GaAlAg₂S₄ [I4̄] by WC (remark: doubtful: it includes the strain energy of another functional's geometry) → AgGaS₂–AgAlS₂ mixing energy (I4̄2d endmembers as reference) 1.459 meV/atom